First-principles data

compound  symmetry  case  functional  remark  net magnetization [μ_B/atom]
MnPt4Ni5  P4/m  (1 1 0) surface, 8.4 Å thick layer  EV93  -  0.9
Ni4Cu  I4/m  -  DFT-HSE06  doubtful: the cells may be in different spin or electronic states, so their differences needn't come from the stated change  0.6
Pt2PdNi3  P3m1  (11-20) surface, 5.3 Å thick layer  WC  -  0.6
SmRh2B2C  I4/mmm  (100) surface, 3.8 Å film  DFT-r2SCAN  doubtful: the cell isn't fully relaxed  0.9
Rh3Ni  I4/mmm  (1 0 0) surface, 3.7 Å thick layer  DFT-HSE06  doubtful  1.3
VFe2Pb3  Cmmm  -  DFT-r2SCAN  -  1.1
RuCo4Ag3  P1  -  BEEF-vdW  -  0.9
FeRh2Al8  -  (001) film, about 11 Å thick (on the ordered crystal's own axes), with In for the outermost Al  vdW-DF-C09  doubtful  0.0
CsMnInCl6  P312  -  optB88-vdW  -  0.6
RhNiCu2  C2/m  (010) surface, 5.1 Å film  DFT-HSE06  -  0.5
Fe2Co3Ge  P-3m1  (10-10) surface, 3.4 Å thick layer  PBEsol+SOC  -  1.7
Co5Al  P-62m  (10-10) surface, 11.2 Å thick layer  DFT-HSE06  doubtful: the cells may be in different spin or electronic states, so their differences needn't come from the stated change  1.5
MnFe3  P63/mmc  (0001) surface, 7.8 Å thick layer  DFT-r2SCAN  -  3.1
Co3PdNi  R3m  -  DFT-HSE06  doubtful: the run may have ended in a false, metastable or unconverged electronic or spin state  1.4
RuIr2Co  P4/mmm  (1 1 0) surface, 7.5 Å thick layer  optPBE-vdW  doubtful  0.3
V4CuTe8  F-43m  (0 0 1) surface, 5.4 Å thick layer  DFT-PBEsol  -  0.3